Compound; Symmetry; Method; Result
Dy3CuO; Cmcm; DFT-r2SCAN; "London penetration depth without defects in r2SCAN, with any correction for spin-orbit coupling 85 nm; coherence length without defects in r2SCAN, with any correction for spin-orbit coupling 905 nm; product of λ and the phonons' mean square energy in r2SCAN, with any correction for spin-orbit coupling 111 meV²; logarithmic mean energy of the phonons that couple in r2SCAN, with any correction for spin-orbit coupling 12.1 meV"
Sc4S3; Cmmm; DFT-r2SCAN; "London penetration depth without defects in r2SCAN, with any correction for spin-orbit coupling 79 nm; coherence length without defects in r2SCAN, with any correction for spin-orbit coupling 2512 nm; product of λ and the phonons' mean square energy in r2SCAN, with any correction for spin-orbit coupling 220 meV²; logarithmic mean energy of the phonons that couple 20.9 meV"
Y3AsSe2; Immm; DFT-r2SCAN; "London penetration depth without defects in r2SCAN, with any correction for spin-orbit coupling 46 nm; coherence length without defects in r2SCAN, with any correction for spin-orbit coupling 3853 nm; product of λ and the phonons' mean square energy in r2SCAN, with any correction for spin-orbit coupling 109 meV²; logarithmic mean energy of the phonons that couple 15.4 meV"
Ca2ScO3; Immm; DFT-r2SCAN; "London penetration depth without defects in r2SCAN, with any correction for spin-orbit coupling 54 nm; coherence length without defects in r2SCAN, with any correction for spin-orbit coupling 2692 nm; product of λ and the phonons' mean square energy in r2SCAN, with any correction for spin-orbit coupling 515 meV²; logarithmic mean energy of the phonons that couple in r2SCAN, with any correction for spin-orbit coupling 35.4 meV; depairing current density without defects 1.27 MA/cm²"
Sc2ZrN3; Immm; DFT-r2SCAN; "London penetration depth without defects in r2SCAN, with any correction for spin-orbit coupling 41 nm; coherence length without defects in r2SCAN, with any correction for spin-orbit coupling 3729 nm; product of λ and the phonons' mean square energy in r2SCAN, with any correction for spin-orbit coupling 891 meV²; logarithmic mean energy of the phonons that couple in r2SCAN, with any correction for spin-orbit coupling 44.9 meV; depairing current density without defects 1.63 MA/cm²"
Li3Cd2In3; Immm; DFT-r2SCAN; "London penetration depth without defects in r2SCAN, with any correction for spin-orbit coupling 33 nm; coherence length without defects in r2SCAN, with any correction for spin-orbit coupling 1524 nm; product of λ and the phonons' mean square energy in r2SCAN, with any correction for spin-orbit coupling 130 meV²; logarithmic mean energy of the phonons that couple in r2SCAN, with any correction for spin-orbit coupling 10.8 meV"
SrCoGa4; Pmma; DFT-r2SCAN; "London penetration depth without defects in r2SCAN, with any correction for spin-orbit coupling 63 nm; coherence length without defects in r2SCAN, with any correction for spin-orbit coupling 1083 nm; product of λ and the phonons' mean square energy in r2SCAN, with any correction for spin-orbit coupling 126 meV²; logarithmic mean energy of the phonons that couple in r2SCAN, with any correction for spin-orbit coupling 13.9 meV"
Ti2BC; Cmcm; DFT-r2SCAN; "London penetration depth without defects in r2SCAN, with any correction for spin-orbit coupling 60 nm; coherence length without defects in r2SCAN, with any correction for spin-orbit coupling 2250 nm; product of λ and the phonons' mean square energy in r2SCAN, with any correction for spin-orbit coupling 1000 meV²; logarithmic mean energy of the phonons that couple 45.2 meV"
Li5Ba3Cd2; P4/mbm; DFT-r2SCAN; "London penetration depth without defects in r2SCAN, with any correction for spin-orbit coupling 92 nm; coherence length without defects in r2SCAN, with any correction for spin-orbit coupling 384 nm; product of λ and the phonons' mean square energy in r2SCAN, with any correction for spin-orbit coupling 114 meV²; logarithmic mean energy of the phonons that couple 8.0 meV"
YPd2Al3; P6/mmm; DFT-r2SCAN; "London penetration depth without defects in r2SCAN, with any correction for spin-orbit coupling 43 nm; coherence length without defects in r2SCAN, with any correction for spin-orbit coupling 1732 nm; product of λ and the phonons' mean square energy in r2SCAN, with any correction for spin-orbit coupling 176 meV²; logarithmic mean energy of the phonons that couple in r2SCAN, with any correction for spin-orbit coupling 17.0 meV"
ScGeSi; Cmcm; DFT-r2SCAN; "London penetration depth without defects in r2SCAN, with any correction for spin-orbit coupling 42 nm; coherence length without defects in r2SCAN, with any correction for spin-orbit coupling 1260 nm; product of λ and the phonons' mean square energy 235 meV²; logarithmic mean energy of the phonons that couple in r2SCAN, with any correction for spin-orbit coupling 19.7 meV"
η-Ti3NiAl2O; -; DFT-r2SCAN; "London penetration depth without defects in r2SCAN, with any correction for spin-orbit coupling 131 nm; coherence length without defects in r2SCAN, with any correction for spin-orbit coupling 326 nm; product of λ and the phonons' mean square energy in r2SCAN, with any correction for spin-orbit coupling 415 meV²; logarithmic mean energy of the phonons that couple 27.7 meV"
CaLaGa2; Amm2; DFT-r2SCAN; "London penetration depth without defects in r2SCAN, with any correction for spin-orbit coupling 100 nm; coherence length without defects in r2SCAN, with any correction for spin-orbit coupling 298 nm; product of λ and the phonons' mean square energy 87.1 meV²; logarithmic mean energy of the phonons that couple in r2SCAN, with any correction for spin-orbit coupling 11.5 meV"
Nb4SiC2; Cmcm; DFT-r2SCAN; "London penetration depth without defects in r2SCAN, with any correction for spin-orbit coupling 78 nm; coherence length without defects 574 nm; product of λ and the phonons' mean square energy in r2SCAN, with any correction for spin-orbit coupling 496 meV²; logarithmic mean energy of the phonons that couple in r2SCAN, with any correction for spin-orbit coupling 24.2 meV"
ErMgAg; P-62m; DFT-r2SCAN; "London penetration depth without defects in r2SCAN, with any correction for spin-orbit coupling 59 nm; coherence length without defects in r2SCAN, with any correction for spin-orbit coupling 1453 nm; product of λ and the phonons' mean square energy in r2SCAN, with any correction for spin-orbit coupling 72 meV²; logarithmic mean energy of the phonons that couple 9.2 meV"
Ca3MgAl8; R3m; DFT-r2SCAN; "London penetration depth without defects in r2SCAN, with any correction for spin-orbit coupling 39 nm; coherence length without defects in r2SCAN, with any correction for spin-orbit coupling 1226 nm; product of λ and the phonons' mean square energy in r2SCAN, with any correction for spin-orbit coupling 267 meV²; logarithmic mean energy of the phonons that couple in r2SCAN, with any correction for spin-orbit coupling 22.1 meV"
Ca4Rh3; C2/c; DFT-r2SCAN; "London penetration depth without defects in r2SCAN, with any correction for spin-orbit coupling 102 nm; coherence length without defects in r2SCAN, with any correction for spin-orbit coupling 2144 nm; product of λ and the phonons' mean square energy 65.9 meV²; logarithmic mean energy of the phonons that couple in r2SCAN, with any correction for spin-orbit coupling 11.3 meV"
Zr3AlN; Cmcm; DFT-r2SCAN; "London penetration depth without defects in r2SCAN, with any correction for spin-orbit coupling 62 nm; coherence length without defects in r2SCAN, with any correction for spin-orbit coupling 1844 nm; product of λ and the phonons' mean square energy in r2SCAN, with any correction for spin-orbit coupling 299 meV²; logarithmic mean energy of the phonons that couple in r2SCAN, with any correction for spin-orbit coupling 22.7 meV"
Ag5Al6; C2/m; DFT-r2SCAN; "London penetration depth without defects in r2SCAN, with any correction for spin-orbit coupling 36 nm; coherence length without defects in r2SCAN, with any correction for spin-orbit coupling 4313 nm; product of λ and the phonons' mean square energy in r2SCAN, with any correction for spin-orbit coupling 212 meV²; logarithmic mean energy of the phonons that couple 17.5 meV"
B2 AgZn; -; DFT-r2SCAN; "London penetration depth without defects in r2SCAN, with any correction for spin-orbit coupling 24 nm; coherence length without defects in r2SCAN, with any correction for spin-orbit coupling 10448 nm; product of λ and the phonons' mean square energy 58.2 meV²; logarithmic mean energy of the phonons that couple in r2SCAN, with any correction for spin-orbit coupling 9.1 meV"
CuS2; Pnnm; DFT-r2SCAN; "London penetration depth without defects in r2SCAN, with any correction for spin-orbit coupling 47 nm; coherence length without defects in r2SCAN, with any correction for spin-orbit coupling 1259 nm; product of λ and the phonons' mean square energy in r2SCAN, with any correction for spin-orbit coupling 211 meV²; logarithmic mean energy of the phonons that couple in r2SCAN, with any correction for spin-orbit coupling 17.5 meV; depairing current density without defects 3.6 MA/cm²"
Dy2BC; C2/m; DFT-r2SCAN; "London penetration depth without defects in r2SCAN, with any correction for spin-orbit coupling 96 nm; coherence length without defects in r2SCAN, with any correction for spin-orbit coupling 1486 nm; product of λ and the phonons' mean square energy in r2SCAN, with any correction for spin-orbit coupling 715 meV²; logarithmic mean energy of the phonons that couple 25.4 meV"
Mg3ZnN; Pm-3m; DFT-r2SCAN; "London penetration depth without defects in r2SCAN, with any correction for spin-orbit coupling 50 nm; coherence length without defects in r2SCAN, with any correction for spin-orbit coupling 1526 nm; product of λ and the phonons' mean square energy in r2SCAN, with any correction for spin-orbit coupling 440 meV²; logarithmic mean energy of the phonons that couple 26.2 meV"
RuGa12; Im-3m; DFT-r2SCAN; "London penetration depth without defects in r2SCAN, with any correction for spin-orbit coupling 42 nm; coherence length without defects in r2SCAN, with any correction for spin-orbit coupling 2052 nm; product of λ and the phonons' mean square energy in r2SCAN, with any correction for spin-orbit coupling 121 meV²; logarithmic mean energy of the phonons that couple 14.4 meV"